Relaxed structures from a DFT study of W at the coincidence interface of Cu(111) with N-terminated WC-type TaN(0001)

They can include metastable forms and reference structures, such as a clean host or a free molecule. Learned potentials proposed many of the starting structures, and made any amorphous part.

A periodic cell (Cu83N36Ta27W), relaxed in r2SCAN with the first 30 atoms held:
147
Lattice="7.5849 4.3791 0 -7.5849 4.3791 0 0 0 23.9352" pbc="T T T"
Ta 0.839 1.458 19.832
Ta -1.682 2.921 19.832
Ta 3.375 2.921 19.832
Ta -4.218 4.385 19.832
Ta 0.839 4.386 19.832
Ta 5.896 4.386 19.832
Ta -1.69 5.837 19.832
Ta 3.367 5.837 19.832
Ta 0.846 7.3 19.832
N -3.373 2.922 20.979
N 1.684 2.921 20.979
N -0.844 7.301 20.979
N -0.844 1.462 21.097
N -5.901 4.381 21.088
N -0.844 4.381 21.088
N 4.212 4.381 21.088
N -3.372 5.841 21.097
N 1.684 5.841 21.097
Cu 0.449 0.778 22.65
Cu -0.899 2.923 22.65
Cu 4.158 2.923 22.65
Cu -4.611 5.063 22.65
Cu 0.446 5.063 22.65
Cu 5.502 5.063 22.65
Cu -2.079 5.157 22.65
Cu 2.977 5.157 22.65
Cu 1.63 7.302 22.65
Cu -3.373 2.922 22.855
Cu 1.684 2.921 22.855
Cu -0.844 7.301 22.855
Cu -2.141 2.246 0.842
Cu 2.915 2.247 0.842
Cu 0.356 2.272 0.829
Cu -5.942 4.456 0.764
Cu -3.399 4.471 0.82
Cu -0.885 4.456 0.765
Cu 1.659 4.473 0.821
Cu 4.171 4.456 0.765
Cu 6.715 4.471 0.821
Cu 0.385 6.624 0.842
Cu -2.174 6.652 0.828
Cu 2.884 6.653 0.829
Cu -0.921 1.61 2.888
Cu 1.6 1.608 2.867
Cu -4.723 3.81 2.86
Cu -2.182 3.803 2.864
Cu 0.337 3.808 2.858
Cu 2.876 3.805 2.867
Cu 5.391 3.808 2.86
Cu -3.452 5.99 2.886
Cu -0.932 5.987 2.867
Cu 1.606 5.992 2.887
Cu 4.128 5.988 2.866
Cu 0.346 8.18 2.866
Cu 0.31 0.953 4.923
Cu -3.495 3.149 4.917
Cu -0.958 3.144 4.923
Cu 1.569 3.145 4.92
Cu 4.095 3.144 4.929
Cu -4.756 5.337 4.923
Cu -2.231 5.334 4.924
Cu 0.298 5.337 4.913
Cu 2.832 5.34 4.926
Cu 5.357 5.338 4.917
Cu -0.965 7.523 4.921
Cu 1.569 7.525 4.933
Cu -2.274 2.492 6.966
Cu 0.275 2.476 6.986
Cu 2.792 2.479 6.996
Cu -6.045 4.679 6.98
Cu -3.541 4.688 6.981
Cu -1.007 4.68 6.951
Cu 1.523 4.683 6.954
Cu 4.064 4.677 6.958
Cu 6.59 4.686 6.952
Cu -2.272 6.856 6.995
Cu 0.266 6.863 6.979
Cu 2.793 6.87 7.006
Cu -1.075 1.863 9.018
Cu -2.31 4.043 8.999
Cu 0.204 4.033 8.977
Cu 2.758 4.044 8.972
Cu 5.321 4.03 8.994
Cu -1.018 6.192 9.041
Cu 0.229 8.413 8.989
Cu 1.506 1.8 9.104
Cu -4.816 4.047 9.07
Cu -3.604 6.231 9.126
Cu 1.481 6.202 9.064
Cu 4.032 6.179 9.057
Cu 1.435 3.446 10.909
Cu 0.063 1.193 10.998
Cu -3.559 3.338 10.993
Cu 4.028 3.52 10.982
Cu -2.316 5.571 11.049
Cu -1.04 7.691 10.986
Cu 1.442 7.764 11.011
Cu -1.072 3.413 11.054
Cu 2.718 5.609 11.101
Cu 5.276 5.558 11.243
Cu 0.224 5.546 11.26
W -4.947 5.7 11.729
N 1.754 2.831 12.745
N -0.81 1.422 12.773
N -3.348 2.891 12.839
N -5.85 4.309 12.768
N -0.819 4.347 12.769
N 4.238 4.341 12.776
N -3.313 5.768 12.782
N 1.713 5.802 12.777
N -0.814 7.262 12.822
Ta 0.857 1.42 14.048
Ta -1.647 2.891 13.996
Ta 0.87 4.342 14.007
Ta 5.929 4.338 13.994
Ta -1.64 5.801 14.034
Ta 3.386 5.8 14.002
Ta 0.865 7.249 14.03
Ta 3.412 2.894 14.055
Ta -4.173 4.319 14.095
N -0.824 1.435 15.497
N -3.347 2.885 15.515
N 1.711 2.885 15.51
N -5.879 4.357 15.527
N -0.818 4.351 15.497
N 4.233 4.356 15.5
N -3.355 5.813 15.53
N 1.703 5.808 15.498
N -0.823 7.274 15.504
Ta 0.855 1.441 16.93
Ta -1.67 2.9 16.923
Ta 3.386 2.902 16.932
Ta -4.198 4.358 16.943
Ta 0.858 4.358 16.92
Ta 5.914 4.361 16.921
Ta -1.67 5.82 16.928
Ta 3.384 5.819 16.924
Ta 0.856 7.28 16.927
N -0.836 1.449 18.343
N -3.36 2.904 18.34
N 1.693 2.909 18.339
N -5.893 4.369 18.348
N -0.834 4.368 18.342
N 4.223 4.37 18.343
N -3.363 5.83 18.35
N 1.693 5.827 18.343
N -0.835 7.289 18.337

A periodic cell (Cu83N36Ta27W), relaxed in r2SCAN with the first 30 atoms held:
147
Lattice="7.5849 4.3791 0 -7.5849 4.3791 0 0 0 23.9352" pbc="T T T"
Ta 0.839 1.458 19.832
Ta -1.682 2.921 19.832
Ta 3.375 2.921 19.832
Ta -4.218 4.385 19.832
Ta 0.839 4.386 19.832
Ta 5.896 4.386 19.832
Ta -1.69 5.837 19.832
Ta 3.367 5.837 19.832
Ta 0.846 7.3 19.832
N -3.373 2.922 20.979
N 1.684 2.921 20.979
N -0.844 7.301 20.979
N -0.844 1.462 21.097
N -5.901 4.381 21.088
N -0.844 4.381 21.088
N 4.212 4.381 21.088
N -3.372 5.841 21.097
N 1.684 5.841 21.097
Cu 0.449 0.778 22.65
Cu -0.899 2.923 22.65
Cu 4.158 2.923 22.65
Cu -4.611 5.063 22.65
Cu 0.446 5.063 22.65
Cu 5.502 5.063 22.65
Cu -2.079 5.157 22.65
Cu 2.977 5.157 22.65
Cu 1.63 7.302 22.65
Cu -3.373 2.922 22.855
Cu 1.684 2.921 22.855
Cu -0.844 7.301 22.855
Cu -2.104 2.171 0.836
Cu 0.4 2.197 0.837
Cu 2.953 2.169 0.836
Cu -5.903 4.382 0.77
Cu -3.356 4.398 0.836
Cu -0.844 4.379 0.77
Cu 1.698 4.398 0.837
Cu 4.214 4.383 0.77
Cu 6.755 4.396 0.836
Cu -2.131 6.578 0.837
Cu 0.427 6.55 0.836
Cu 2.927 6.575 0.837
Cu -0.844 1.464 2.889
Cu 1.683 1.458 2.879
Cu -4.643 3.662 2.869
Cu -2.103 3.654 2.877
Cu 0.42 3.659 2.878
Cu 2.962 3.656 2.868
Cu 5.475 3.656 2.88
Cu -3.372 5.843 2.901
Cu -0.847 5.831 2.869
Cu 1.684 5.843 2.902
Cu 4.209 5.838 2.878
Cu 0.426 8.031 2.876
Cu 0.424 0.735 4.931
Cu -3.381 2.935 4.93
Cu -0.838 2.927 4.931
Cu 1.704 2.934 4.929
Cu 4.222 2.929 4.947
Cu -4.637 5.118 4.947
Cu -2.104 5.111 4.947
Cu 0.423 5.11 4.946
Cu 2.958 5.117 4.945
Cu 5.48 5.116 4.932
Cu -0.838 7.288 4.93
Cu 1.686 7.309 4.945
Cu -2.118 2.209 6.977
Cu 0.442 2.203 6.977
Cu 2.968 2.203 7.013
Cu -5.9 4.39 6.995
Cu -3.381 4.396 7.013
Cu -0.84 4.381 6.995
Cu 1.699 4.396 7.008
Cu 4.223 4.388 6.997
Cu 6.744 4.367 6.978
Cu -2.105 6.56 7.014
Cu 0.43 6.562 7.008
Cu 2.94 6.579 7.008
Cu 1.73 1.448 9.069
W -0.842 1.466 9.091
Cu 5.443 3.629 9.07
Cu -4.649 3.652 9.068
Cu -2.109 3.703 9.068
Cu 0.423 3.688 9.056
Cu 2.956 3.672 9.068
Cu -3.369 5.846 9.122
Cu -0.828 5.834 9.068
Cu 1.688 5.846 9.12
Cu 4.188 5.829 9.056
Cu 0.454 8.02 9.056
Cu -3.348 2.904 10.989
Cu 1.658 2.918 10.99
Cu -0.833 7.334 10.99
Cu 0.468 0.768 11.218
Cu -0.892 2.948 11.218
Cu 4.129 2.91 11.196
Cu -4.578 5.047 11.196
Cu 0.449 5.093 11.194
Cu 2.958 5.146 11.194
Cu 5.486 5.06 11.221
Cu -2.074 5.197 11.196
Cu 1.656 7.293 11.195
N -0.843 1.464 12.771
N -5.898 4.386 12.757
N -0.846 4.383 12.757
N 4.215 4.381 12.757
N -3.372 5.843 12.768
N 1.685 5.843 12.762
N -3.372 2.931 12.87
N 1.691 2.919 12.87
N -0.851 7.298 12.87
Ta 0.843 1.459 14.019
Ta -1.683 2.925 14.019
Ta 3.376 2.923 14.021
Ta -4.216 4.387 14.022
Ta 0.84 4.385 14.016
Ta 5.896 4.383 14.02
Ta -1.689 5.837 14.022
Ta 3.37 5.838 14.016
Ta 0.845 7.303 14.016
N -0.844 1.462 15.51
N -3.373 2.922 15.512
N 1.686 2.924 15.512
N -5.9 4.381 15.505
N -0.843 4.382 15.505
N 4.212 4.382 15.505
N -3.372 5.841 15.509
N 1.685 5.842 15.505
N -0.842 7.3 15.512
Ta 0.842 1.463 16.926
Ta -1.687 2.921 16.926
Ta 3.37 2.922 16.926
Ta -4.215 4.382 16.926
Ta 0.842 4.382 16.925
Ta 5.899 4.382 16.926
Ta -1.686 5.841 16.926
Ta 3.37 5.842 16.925
Ta 0.842 7.301 16.925
N -0.844 1.462 18.345
N -3.372 2.922 18.339
N 1.684 2.922 18.339
N -5.901 4.382 18.344
N -0.844 4.381 18.344
N 4.213 4.382 18.344
N -3.372 5.841 18.345
N 1.685 5.841 18.344
N -0.844 7.301 18.339

A periodic cell (Cu83N36Ta27W), relaxed in r2SCAN with the first 30 atoms held:
147
Lattice="7.5849 4.3791 0 -7.5849 4.3791 0 0 0 23.9352" pbc="T T T"
Ta 0.839 1.458 19.832
Ta -1.682 2.921 19.832
Ta 3.375 2.921 19.832
Ta -4.218 4.385 19.832
Ta 0.839 4.386 19.832
Ta 5.896 4.386 19.832
Ta -1.69 5.837 19.832
Ta 3.367 5.837 19.832
Ta 0.846 7.3 19.832
N -3.373 2.922 20.979
N 1.684 2.921 20.979
N -0.844 7.301 20.979
N -0.844 1.462 21.097
N -5.901 4.381 21.088
N -0.844 4.381 21.088
N 4.212 4.381 21.088
N -3.372 5.841 21.097
N 1.684 5.841 21.097
Cu 0.449 0.778 22.65
Cu -0.899 2.923 22.65
Cu 4.158 2.923 22.65
Cu -4.611 5.063 22.65
Cu 0.446 5.063 22.65
Cu 5.502 5.063 22.65
Cu -2.079 5.157 22.65
Cu 2.977 5.157 22.65
Cu 1.63 7.302 22.65
Cu -3.373 2.922 22.855
Cu 1.684 2.921 22.855
Cu -0.844 7.301 22.855
Cu -2.103 2.169 0.835
Cu 0.398 2.196 0.832
Cu 2.954 2.17 0.831
Cu -5.902 4.38 0.768
Cu -3.357 4.397 0.835
Cu -0.846 4.381 0.768
Cu 1.698 4.397 0.831
Cu 4.213 4.381 0.768
Cu 6.755 4.398 0.835
Cu 0.426 6.549 0.834
Cu -2.131 6.575 0.835
Cu 2.926 6.576 0.836
Cu -0.841 1.465 2.89
Cu 1.683 1.455 2.867
Cu -4.638 3.657 2.874
Cu -2.101 3.653 2.873
Cu 0.417 3.658 2.867
Cu 2.956 3.653 2.866
Cu 5.476 3.658 2.874
Cu -3.375 5.844 2.89
Cu -0.847 5.836 2.874
Cu 1.685 5.839 2.89
Cu 4.21 5.835 2.874
Cu 0.427 8.03 2.873
Cu 0.428 0.734 4.931
Cu -3.367 2.923 4.939
Cu -0.838 2.927 4.934
Cu 1.689 2.924 4.921
Cu 4.216 2.929 4.931
Cu -4.634 5.113 4.934
Cu -2.115 5.118 4.93
Cu 0.422 5.111 4.931
Cu 2.954 5.112 4.934
Cu 5.491 5.121 4.929
Cu -0.839 7.303 4.941
Cu 1.691 7.293 4.93
Cu -2.087 2.204 7.006
Cu 0.425 2.192 6.985
Cu 2.96 2.196 6.983
Cu -5.893 4.357 6.962
Cu -3.379 4.392 7.005
Cu -0.862 4.4 6.963
Cu 1.688 4.389 6.983
Cu 4.245 4.4 6.962
Cu 6.759 4.395 7.001
Cu -2.115 6.579 7.002
Cu 0.43 6.561 7.001
Cu 2.956 6.559 7.007
Cu 1.7 1.407 8.988
Cu 0.374 3.681 8.988
Cu 3.006 3.692 8.984
Cu 5.498 3.676 9.045
Cu -0.857 5.846 9.046
Cu 0.439 8.015 9.045
Cu -0.817 1.484 9.12
Cu -4.65 3.625 9.056
Cu -2.117 3.692 9.055
Cu 1.7 5.822 9.119
Cu 4.261 5.843 9.056
Cu -3.387 5.854 9.119
Cu -3.365 2.927 10.995
W 1.694 2.928 10.997
Cu -0.836 7.306 10.99
Cu 0.446 0.721 11.136
Cu 4.229 2.949 11.135
Cu 0.41 5.113 11.137
Cu -0.906 2.944 11.183
Cu -4.606 5.047 11.184
Cu 5.538 5.09 11.187
Cu -2.102 5.173 11.187
Cu 3.009 5.169 11.183
Cu 1.644 7.275 11.187
N -0.865 1.464 12.769
N 1.683 2.922 12.846
N -5.885 4.366 12.763
N -0.868 4.377 12.763
N 4.217 4.407 12.762
N -3.364 5.823 12.768
N 1.695 5.858 12.768
N -3.374 2.922 12.868
N -0.845 7.301 12.869
Ta 0.829 1.439 14.029
Ta -1.677 2.92 14.013
Ta 3.396 2.923 14.028
Ta -4.219 4.39 14.014
Ta 0.827 4.404 14.029
Ta 5.899 4.376 14.021
Ta -1.684 5.845 14.021
Ta 3.363 5.834 14.015
Ta 0.836 7.302 14.021
N -0.841 1.46 15.506
N -3.373 2.922 15.509
N 1.684 2.922 15.503
N -5.904 4.383 15.505
N -0.841 4.383 15.505
N 4.212 4.378 15.504
N -3.373 5.845 15.506
N 1.68 5.839 15.506
N -0.845 7.301 15.522
Ta 0.842 1.463 16.925
Ta -1.687 2.922 16.925
Ta 3.368 2.922 16.925
Ta -4.215 4.381 16.925
Ta 0.842 4.38 16.925
Ta 5.898 4.381 16.927
Ta -1.687 5.842 16.927
Ta 3.37 5.841 16.925
Ta 0.841 7.301 16.927
N -0.844 1.463 18.344
N -3.373 2.922 18.337
N 1.684 2.922 18.338
N -5.9 4.382 18.343
N -0.844 4.38 18.344
N 4.211 4.382 18.343
N -3.374 5.841 18.344
N 1.685 5.84 18.344
N -0.844 7.301 18.338

A slab (Cu84N36Ta27W, net moment 0.2 μB), relaxed in r2SCAN with the first 30 atoms held:
148
Lattice="7.5849 4.3791 0 -7.5849 4.3791 0 0 0 35.15" pbc="T T F"
Ta 0.838 1.462 13.418
Ta -1.683 2.925 13.418
Ta 3.374 2.925 13.418
Ta -4.218 4.389 13.418
Ta 0.839 4.39 13.418
Ta 5.895 4.39 13.418
Ta -1.69 5.841 13.418
Ta 3.366 5.841 13.418
Ta 0.846 7.304 13.418
N -3.373 2.926 14.565
N 1.684 2.925 14.565
N -0.845 7.305 14.565
N -0.845 1.466 14.683
N -5.901 4.385 14.675
N -0.845 4.385 14.675
N 4.212 4.385 14.675
N -3.373 5.845 14.683
N 1.684 5.845 14.683
Cu 0.448 0.782 16.236
Cu -0.899 2.927 16.236
Cu 4.157 2.927 16.236
Cu -4.612 5.067 16.236
Cu 0.445 5.067 16.236
Cu 5.502 5.067 16.236
Cu -2.08 5.161 16.236
Cu 2.977 5.161 16.236
Cu 1.629 7.306 16.236
Cu -3.373 2.926 16.441
Cu 1.684 2.925 16.441
Cu -0.845 7.305 16.441
W -0.001 2.926 5.481
N -0.843 1.471 6.299
N 1.679 2.926 6.3
N -0.843 4.382 6.299
N -3.333 2.926 6.472
N -5.922 4.421 6.471
N 4.194 4.413 6.451
N -3.389 5.817 6.451
N 1.663 5.811 6.471
N -0.813 7.305 6.451
Ta -4.212 4.393 7.466
Ta 3.373 5.837 7.466
Ta 0.832 7.305 7.466
Ta 3.402 2.925 7.556
Ta 5.881 4.357 7.555
Ta -1.704 5.874 7.555
Ta 0.854 1.442 7.657
Ta -1.715 2.926 7.657
Ta 0.854 4.41 7.657
N -0.843 1.469 9.091
N -3.366 2.926 9.108
N 1.679 2.926 9.091
N -5.905 4.392 9.108
N -0.843 4.382 9.091
N 4.218 4.374 9.103
N 1.679 5.838 9.108
N -3.367 5.856 9.103
N -0.858 7.305 9.103
Ta 0.842 1.464 10.52
Ta -1.691 2.926 10.52
Ta 3.37 2.926 10.503
Ta -4.216 4.386 10.499
Ta 0.842 4.388 10.52
Ta 5.896 4.384 10.502
Ta -1.689 5.847 10.502
Ta 3.369 5.845 10.499
Ta 0.84 7.305 10.499
N -0.845 1.466 11.935
N -3.377 2.926 11.923
N 1.684 2.926 11.929
N -5.899 4.382 11.928
N -0.845 4.386 11.934
N 4.211 4.387 11.925
N -3.374 5.843 11.927
N 1.685 5.849 11.929
N -0.843 7.305 11.92
Cu -5.903 4.384 18.298
Cu -0.846 4.384 18.298
Cu 4.21 4.384 18.298
Cu -2.104 2.174 18.366
Cu 0.397 2.199 18.365
Cu 2.953 2.174 18.366
Cu -3.359 4.4 18.365
Cu 1.698 4.4 18.365
Cu 6.754 4.4 18.365
Cu -2.131 6.579 18.365
Cu 0.424 6.553 18.366
Cu 2.925 6.579 18.365
Cu -0.847 1.465 20.435
Cu 1.678 1.457 20.411
Cu -4.643 3.659 20.411
Cu -2.104 3.655 20.411
Cu 0.413 3.659 20.411
Cu 2.953 3.655 20.411
Cu 5.47 3.659 20.411
Cu -3.376 5.844 20.435
Cu -0.85 5.836 20.411
Cu 1.681 5.844 20.435
Cu 4.207 5.836 20.411
Cu 0.424 8.034 20.411
Cu 0.419 0.734 22.486
Cu -3.374 2.924 22.474
Cu -0.846 2.926 22.486
Cu 1.682 2.924 22.474
Cu 4.211 2.926 22.486
Cu -4.64 5.113 22.486
Cu -2.11 5.113 22.486
Cu 0.416 5.113 22.486
Cu 2.947 5.113 22.486
Cu 5.473 5.113 22.486
Cu -0.846 7.303 22.474
Cu 1.682 7.305 22.486
Cu -2.111 2.195 24.549
Cu 0.419 2.195 24.549
Cu 2.945 2.195 24.548
Cu -3.375 4.383 24.549
Cu 1.682 4.383 24.549
Cu 6.738 4.383 24.549
Cu -2.11 6.574 24.549
Cu 0.417 6.574 24.548
Cu 2.947 6.574 24.549
Cu -5.903 4.384 24.551
Cu -0.847 4.384 24.551
Cu 4.21 4.384 24.551
Cu -0.845 1.465 26.608
Cu 1.683 1.465 26.609
Cu -4.637 3.655 26.609
Cu -2.109 3.655 26.609
Cu 0.419 3.655 26.609
Cu 2.947 3.655 26.609
Cu 5.476 3.655 26.609
Cu -3.373 5.844 26.608
Cu -0.845 5.844 26.609
Cu 1.683 5.844 26.608
Cu 4.212 5.844 26.609
Cu 0.419 8.034 26.609
Cu 0.418 0.734 28.65
Cu -3.374 2.924 28.65
Cu -0.846 2.924 28.65
Cu 1.682 2.924 28.65
Cu 4.21 2.924 28.65
Cu -4.639 5.113 28.65
Cu -2.111 5.114 28.65
Cu 0.418 5.113 28.65
Cu 2.946 5.114 28.65
Cu 5.474 5.113 28.65
Cu -0.846 7.303 28.65
Cu 1.682 7.303 28.65

A slab (Cu83N36Ta27W), relaxed in r2SCAN with the first 30 atoms held:
147
Lattice="7.5849 4.3791 0 -7.5849 4.3791 0 0 0 35.15" pbc="T T F"
Ta 0.838 1.462 13.418
Ta -1.683 2.925 13.418
Ta 3.374 2.925 13.418
Ta -4.218 4.389 13.418
Ta 0.839 4.39 13.418
Ta 5.895 4.39 13.418
Ta -1.69 5.841 13.418
Ta 3.366 5.841 13.418
Ta 0.846 7.304 13.418
N -3.373 2.926 14.565
N 1.684 2.925 14.565
N -0.845 7.305 14.565
N -0.845 1.466 14.683
N -5.901 4.385 14.675
N -0.845 4.385 14.675
N 4.212 4.385 14.675
N -3.373 5.845 14.683
N 1.684 5.845 14.683
Cu 0.448 0.782 16.236
Cu -0.899 2.927 16.236
Cu 4.157 2.927 16.236
Cu -4.612 5.067 16.236
Cu 0.445 5.067 16.236
Cu 5.502 5.067 16.236
Cu -2.08 5.161 16.236
Cu 2.977 5.161 16.236
Cu 1.629 7.306 16.236
Cu -3.373 2.926 16.441
Cu 1.684 2.925 16.441
Cu -0.845 7.305 16.441
N -0.844 1.464 6.496
N -3.372 2.924 6.496
N 1.685 2.924 6.496
N -5.9 4.383 6.495
N -0.844 4.383 6.495
N 4.213 4.383 6.496
N -3.372 5.843 6.495
N 1.685 5.843 6.495
N -0.844 7.303 6.496
Ta 0.84 1.467 7.539
Ta -1.688 2.926 7.539
Ta 3.368 2.926 7.539
Ta -4.217 4.386 7.539
Ta 0.84 4.386 7.539
Ta 5.896 4.386 7.539
Ta -1.688 5.846 7.539
Ta 3.368 5.846 7.539
Ta 0.84 7.306 7.539
N -0.845 1.466 9.103
N -3.373 2.926 9.104
N 1.683 2.926 9.104
N -5.902 4.386 9.104
N -0.845 4.385 9.103
N 4.211 4.386 9.103
N -3.374 5.845 9.103
N 1.683 5.845 9.103
N -0.845 7.305 9.104
Ta 0.841 1.466 10.509
Ta -1.688 2.925 10.509
Ta 3.369 2.925 10.51
Ta -4.216 4.385 10.509
Ta 0.841 4.385 10.509
Ta 5.897 4.385 10.509
Ta -1.687 5.845 10.509
Ta 3.369 5.845 10.509
Ta 0.84 7.305 10.509
N -0.845 1.466 11.931
N -3.373 2.925 11.925
N 1.684 2.925 11.925
N -5.901 4.385 11.93
N -0.844 4.385 11.931
N 4.212 4.385 11.931
N -3.373 5.845 11.932
N 1.684 5.845 11.931
N -0.845 7.304 11.925
Cu -5.899 4.384 18.298
Cu -0.845 4.384 18.299
Cu 4.213 4.383 18.299
Cu -2.099 2.175 18.364
Cu 0.4 2.198 18.367
Cu 2.953 2.175 18.365
Cu -3.356 4.399 18.366
Cu 1.701 4.4 18.366
Cu 6.756 4.401 18.366
Cu -2.128 6.578 18.366
Cu 0.427 6.551 18.364
Cu 2.927 6.578 18.366
Cu -0.843 1.464 20.438
Cu 1.683 1.456 20.412
Cu -4.639 3.658 20.412
Cu -2.099 3.655 20.413
Cu 0.417 3.658 20.409
Cu 2.957 3.654 20.413
Cu 5.474 3.658 20.412
Cu -3.375 5.845 20.431
Cu -0.846 5.835 20.412
Cu 1.685 5.843 20.437
Cu 4.215 5.838 20.409
Cu 0.429 8.029 20.407
Cu 0.428 0.728 22.482
Cu -3.362 2.927 22.475
Cu -0.837 2.927 22.488
Cu 1.69 2.925 22.473
Cu 4.215 2.93 22.488
Cu -4.635 5.115 22.489
Cu -2.105 5.117 22.482
Cu 0.425 5.112 22.487
Cu 2.961 5.117 22.48
Cu 5.485 5.115 22.489
Cu -0.838 7.3 22.476
Cu 1.692 7.301 22.487
Cu -5.895 4.375 24.548
Cu -3.37 4.387 24.547
Cu 1.698 4.385 24.549
Cu 4.225 4.388 24.549
Cu 6.749 4.375 24.547
Cu -2.108 6.576 24.546
Cu 2.963 6.576 24.547
Cu -2.102 2.194 24.554
Cu 0.429 2.186 24.55
Cu 2.954 2.194 24.552
Cu -0.843 4.388 24.553
Cu 0.426 6.573 24.551
Cu -0.858 1.434 26.623
Cu 1.712 1.432 26.622
Cu -2.136 3.649 26.625
Cu 2.991 3.649 26.623
Cu -4.628 3.651 26.604
Cu 5.484 3.653 26.604
Cu -3.365 5.842 26.611
Cu 4.22 5.842 26.615
Cu -0.852 5.875 26.622
Cu 1.705 5.874 26.621
Cu 0.427 8.031 26.612
W 0.427 3.651 26.725
Cu 0.428 0.732 28.662
Cu -3.388 2.905 28.669
Cu 4.243 2.905 28.666
Cu -4.603 5.1 28.665
Cu -2.101 5.112 28.662
Cu 2.955 5.111 28.663
Cu 5.457 5.1 28.668
Cu -0.834 7.33 28.665
Cu 1.688 7.329 28.666
Cu -0.867 2.905 28.763
Cu 1.721 2.903 28.76
Cu 0.425 5.146 28.76

A slab (Cu83N36Ta27W, net moment 0.2 μB), relaxed in r2SCAN with the first 30 atoms held:
147
Lattice="7.5849 4.3791 0 -7.5849 4.3791 0 0 0 35.15" pbc="T T F"
Ta 0.838 1.462 13.418
Ta -1.683 2.925 13.418
Ta 3.374 2.925 13.418
Ta -4.218 4.389 13.418
Ta 0.839 4.39 13.418
Ta 5.895 4.39 13.418
Ta -1.69 5.841 13.418
Ta 3.366 5.841 13.418
Ta 0.846 7.304 13.418
N -3.373 2.926 14.565
N 1.684 2.925 14.565
N -0.845 7.305 14.565
N -0.845 1.466 14.683
N -5.901 4.385 14.675
N -0.845 4.385 14.675
N 4.212 4.385 14.675
N -3.373 5.845 14.683
N 1.684 5.845 14.683
Cu 0.448 0.782 16.236
Cu -0.899 2.927 16.236
Cu 4.157 2.927 16.236
Cu -4.612 5.067 16.236
Cu 0.445 5.067 16.236
Cu 5.502 5.067 16.236
Cu -2.08 5.161 16.236
Cu 2.977 5.161 16.236
Cu 1.629 7.306 16.236
Cu -3.373 2.926 16.441
Cu 1.684 2.925 16.441
Cu -0.845 7.305 16.441
W 2.526 1.466 5.481
N 1.685 2.922 6.299
N -5.899 4.389 6.299
N -3.378 5.845 6.298
N -0.805 1.466 6.471
N -3.393 2.961 6.471
N -0.861 4.358 6.45
N 4.191 4.351 6.471
N 1.716 5.845 6.45
N -0.862 7.334 6.45
Ta -1.683 2.934 7.466
Ta 5.902 4.378 7.466
Ta 3.36 5.845 7.466
Ta 0.824 4.413 7.556
Ta -1.655 5.845 7.555
Ta 0.824 7.276 7.555
Ta 0.813 1.466 7.657
Ta 3.383 2.95 7.657
Ta -4.202 4.362 7.657
N -0.837 1.466 9.108
N -3.377 2.932 9.108
N 1.685 2.922 9.091
N -5.9 4.389 9.091
N -0.838 4.397 9.103
N 4.208 4.379 9.108
N -3.377 5.845 9.091
N 1.67 5.845 9.103
N -0.838 7.293 9.103
Ta 0.838 1.466 10.52
Ta -1.687 2.926 10.499
Ta 3.37 2.928 10.52
Ta -4.215 4.383 10.52
Ta 0.84 4.387 10.502
Ta 5.898 4.385 10.499
Ta -1.686 5.845 10.502
Ta 3.368 5.845 10.499
Ta 0.839 7.303 10.502
N -0.849 1.466 11.929
N -3.371 2.922 11.923
N 1.683 2.926 11.929
N -5.902 4.385 11.934
N -0.846 4.383 11.925
N 4.214 4.389 11.928
N -3.373 5.845 11.935
N 1.686 5.845 11.926
N -0.846 7.307 11.92
Cu -5.902 4.385 18.298
Cu -0.845 4.384 18.297
Cu 4.211 4.385 18.297
Cu -2.103 2.175 18.365
Cu 0.398 2.2 18.365
Cu 2.953 2.175 18.366
Cu -3.359 4.401 18.366
Cu 1.698 4.401 18.364
Cu 6.754 4.4 18.365
Cu -2.131 6.579 18.366
Cu 0.424 6.554 18.365
Cu 2.926 6.58 18.365
Cu -0.845 1.465 20.434
Cu 1.681 1.458 20.414
Cu -4.641 3.662 20.414
Cu -2.102 3.656 20.411
Cu 0.417 3.66 20.411
Cu 2.954 3.657 20.411
Cu 5.47 3.661 20.41
Cu -3.374 5.845 20.437
Cu -0.849 5.836 20.41
Cu 1.683 5.847 20.434
Cu 4.209 5.839 20.411
Cu 0.426 8.035 20.411
Cu 0.423 0.734 22.488
Cu -3.371 2.928 22.476
Cu -0.84 2.927 22.482
Cu 1.687 2.926 22.476
Cu 4.212 2.928 22.488
Cu -4.637 5.115 22.494
Cu -2.108 5.114 22.488
Cu 0.419 5.116 22.484
Cu 2.95 5.118 22.482
Cu 5.476 5.115 22.484
Cu -0.846 7.304 22.47
Cu 1.684 7.31 22.487
Cu -2.103 2.2 24.544
Cu 0.431 2.195 24.547
Cu -0.841 4.383 24.546
Cu 1.69 4.388 24.544
Cu 4.212 4.391 24.546
Cu 6.743 4.383 24.543
Cu -2.111 6.574 24.547
Cu 0.418 6.579 24.543
Cu 2.952 6.586 24.547
Cu 2.95 2.196 24.558
Cu -5.895 4.389 24.561
Cu -3.372 4.388 24.558
Cu -0.838 1.469 26.594
Cu 1.708 1.457 26.646
Cu 2.951 3.648 26.606
Cu -4.633 3.682 26.646
Cu -2.114 3.662 26.606
Cu 0.424 3.655 26.596
Cu 5.479 3.655 26.595
Cu -3.388 5.837 26.641
Cu -0.844 5.849 26.595
Cu 4.213 5.849 26.596
Cu 1.689 5.85 26.594
Cu 0.432 8.042 26.605
Cu 0.397 0.736 28.616
Cu -3.357 2.907 28.618
Cu -0.84 2.926 28.645
Cu 1.675 2.949 28.618
Cu 4.225 2.95 28.615
Cu -2.082 5.115 28.615
Cu 0.422 5.117 28.65
Cu 2.95 5.12 28.645
Cu 5.478 5.117 28.65
Cu -0.845 7.305 28.642
Cu 1.672 7.286 28.616
